DFT (PBE) gives Sr3WP4 (strontium tungsten phosphide) in I-43m, no. 217 a ΔE_f of -0.7 eV/atom.

r2SCAN meta-GGA predicts that La2ScBi3Te2 (lanthanum scandium bismuth telluride) in I4/mmm, no. 139 has a ΔE_f of -1.2 eV/atom.

r2SCAN+rVV10 gives Na4SrSb2 (sodium strontium antimonide) in R-3m, no. 166 a ΔE_f of -0.7 eV/atom.

r2SCAN meta-GGA gives La4Si3 (lanthanum silicide) in Cmcm, no. 63 a ΔE_f of -0.7 eV/atom.

r2SCAN meta-GGA predicts that CdMo6S8 in R-3 has a ΔE_f of -0.8 eV/atom.

r2SCAN meta-GGA predicts that calcium thiocyanate in P-42_1m, no. 113 has a ΔE_f of -0.4 eV/atom.

r2SCAN meta-GGA predicts that Ra2TiSnO6 (radium titanium tin oxide) in P6_3mc, no. 186 has a ΔE_f of -2.8 eV/atom.

r2SCAN meta-GGA predicts that TiMoH3 in Cmme has a ΔE_f of -0.2 eV/atom.